DFT results

At the DFT-PBEsol level, ordered AgGaTe₀.₅Se₁.₅ (space group Fmm2, no. 42) shows a ΔEf of -0.33 eV per atom.
At the MACE-MPA-0 (machine-learned potential) level, ZrSe₂ (zirconium(IV) selenide) (space group Pa3̄, no. 205) (remark: doubtful: it includes the strain energy of another functional's geometry) shows a ΔEf of -1.03 eV per atom.
According to DFT (r2SCAN), NaLi₂Sb (space group Fm3̄m, no. 225) has a ΔEf of -0.69 eV per atom.
According to DFT (LDA), KYF₄ (potassium yttrium tetrafluoride) (space group R3̄m, no. 166) has a ΔEf of -3.96 eV per atom.